First-principles data

monoclinic TcSi22O44(PO4) (C2) was studied in r2SCAN, where its bulk modulus K equals 40 GPa.

Within r2SCAN, orthorhombic Na2Ru2O7 (Ima2) is found to have a bulk modulus K of 128 GPa.

Within PBEsol, cubic Ti3Os4Ge (Im-3m) is found to have a bulk modulus K of 273 GPa.

monoclinic Ac6N5F (C2/m) was studied in PBEsol, where its bulk modulus K equals 104 GPa.

triclinic Al16O23 (P1) was studied in r2SCAN+rVV10, where its bulk modulus K equals 227 GPa.

Ca7Mn8Si17O48 (P1) was studied in r2SCAN+U, where its bulk modulus K equals 102 GPa.

tetragonal Zr30Ag5In12Ga (I422) was studied in PBEsol, where its bulk modulus K equals 110 GPa.

Within r2SCAN+U, YCuO2 (P21/m) is found to have a bulk modulus K of 112 GPa.

tetragonal NaLi2Ti4Ga5 (P4/nmm) was studied in r2SCAN+rVV10, where its bulk modulus K equals 32 GPa.

B4As4S7 (P-1) was studied in r2SCAN+rVV10, where its bulk modulus K equals 30 GPa.

cubic MgAuGa (F-43m) was studied in r2SCAN, where its bulk modulus K equals 80 GPa.

L10 TiGa was studied in r2SCAN, where its bulk modulus K equals 128 GPa.

trigonal Bi7Se11 (P-3m1) was studied in r2SCAN+rVV10, where its bulk modulus K equals 34 GPa.

trigonal Ni2TiRe2TeO14 (P-31c) was studied in r2SCAN+U+rVV10, where its bulk modulus K equals 62 GPa.

DyRuSi2 (Cmcm) was studied in PBEsol, where its bulk modulus K equals 138 GPa.

monoclinic Ca2CuAlAs2Se (P2/m) was studied in r2SCAN, where its bulk modulus K equals 65 GPa.

Within r2SCAN+rVV10, HfPo2 (P-3m1) is found to have a bulk modulus K of 27 GPa.

monoclinic Ca8PbSn3O16 (P2/m) was studied in r2SCAN, where its bulk modulus K equals 129 GPa.

Within PBEsol, Ca2Pd2Sb (Immm) is found to have a bulk modulus K of 75 GPa.

Al4BiSb3 (I-42m) was studied in r2SCAN, where its bulk modulus K equals 53 GPa.

MgSnI4 (Imma) was studied in r2SCAN, where its bulk modulus K equals 13 GPa.

trigonal ordered TaRu2Sn0.5Ge0.5 (P-3m1) was studied in r2SCAN, where its bulk modulus K equals 226 GPa.

Rb3Bi2ScO6 (P-3m1) was studied in r2SCAN, where its bulk modulus K equals 44 GPa.

Within r2SCAN+U, triclinic GdAlTiO5 (P-1) is found to have a bulk modulus K of 166 GPa.

rhombohedral CuBe4AlO6 (R-3m) was studied in r2SCAN+U, where its bulk modulus K equals 211 GPa.

AgHf2Te4 (P2/m) was studied in r2SCAN+rVV10, where its bulk modulus K equals 50 GPa.

Within r2SCAN, ThPt63 (Fm-3m) is found to have a bulk modulus K of 256 GPa.

Within r2SCAN, triclinic CuGeP14 (P-1) is found to have a bulk modulus K of 22 GPa.

Within r2SCAN, orthorhombic Sc3HfN4 (Cmmm) is found to have a bulk modulus K of 230 GPa.

cubic Bi3Sb5O12 (I-43m) was studied in r2SCAN+rVV10, where its bulk modulus K equals 67 GPa.

tetragonal SrLu2Y9Zn2S10 (P4/nmm) was studied in r2SCAN, where its bulk modulus K equals 85 GPa.

Within r2SCAN, trigonal Zr16Co2As17 (P-3m1) is found to have a bulk modulus K of 128 GPa.